DFT results

| Crystal | System | Method | Remark | (1+/0) charge transition level below the CBM [eV] | (0/1-) charge transition level below the CBM [eV] | (1+/0) charge transition level above the VBM [eV] | (0/1-) charge transition level above the VBM [eV] |
|---|---|---|---|---|---|---|---|
| one N atom replacing one O atom in a-InGaZnO₄ cooled at a rate of 270 K ps⁻¹ | at an O site originally bonded to Ga at 1.84 Å, Zn at 1.98 Å, Zn at 2.15 Å, In at 2.20 Å | HSE06 hybrid DFT | a learned potential made the glass; not checked against measurements, and a related check on crystals missed; a single hole may be bound too weakly; one site in one model | 1.27 | 1.05 | 1.25 | 1.48 |